Computed values

Sc6GeSe2S3 (space group C2/m), (010) surface, 11.2 Å film
functional: DFT-r2SCAN
surface energy: 1.0 J/m²

monoclinic TiBi$_4$ (space group C2/c, no. 15), Hf substitutional on Ti (Hf$_\text{Ti}$), 1 out of 6
functional: BLYP
remark: doubtful: it includes the strain energy of another functional's geometry
substitution energy E$_{sub}$: 0.1 eV